At the r²SCAN+rVV10 level, a-In27.3Si8.2Zn3.5O60.9 (remark: a learned potential made the glass) shows a specific heat capacity in the harmonic approximation at 100 K of 0.180 J/(g K), a specific heat capacity in the harmonic approximation at 150 K of 0.261 J/(g K), a specific heat capacity in the harmonic approximation at 200 K of 0.324 J/(g K), a specific heat capacity in the harmonic approximation at 250 K of 0.371 J/(g K), a specific heat capacity in the harmonic approximation at room temperature of 0.406 J/(g K) and a specific heat capacity in the harmonic approximation at 400 K of 0.453 J/(g K).

According to r²SCAN+rVV10, amorphous Sn66W18Ge16 oxide (remark: a learned potential made the glass) has a specific heat capacity in the harmonic approximation at 500 K of 0.440 J/(g K) and a specific heat capacity in the harmonic approximation at 600 K of 0.457 J/(g K).

According to r²SCAN+rVV10, a-SbSeS (atomic ratio Sb:Se:S = 32:63:5) (remark: a learned potential made the glass) has a specific heat capacity in the harmonic approximation at 100 K of 0.209 J/(g K), a specific heat capacity in the harmonic approximation at 150 K of 0.240 J/(g K), a specific heat capacity in the harmonic approximation at 200 K of 0.254 J/(g K), a specific heat capacity in the harmonic approximation at 250 K of 0.262 J/(g K), a specific heat capacity in the harmonic approximation at room temperature of 0.266 J/(g K) and a specific heat capacity in the harmonic approximation at 400 K of 0.270 J/(g K).

According to r²SCAN+rVV10, a-AsS (atomic ratio As:S = 24:76) (remark: a learned potential made the glass) has a specific heat capacity in the harmonic approximation at 500 K of 0.563 J/(g K) and a specific heat capacity in the harmonic approximation at 600 K of 0.571 J/(g K).